Calculated properties

With HSEsol, we obtain for Li2BiVO6 (#83) (cell parameters taken from Li2BiNbO6) a calculated band gap of 0.00 eV. Calculations on TiRh (#187) with DFT-LDA yield a calculated band gap of 0.00 eV. Experiment gives TiRh (phase not stated) a band gap of 0 eV (a metal, no gap).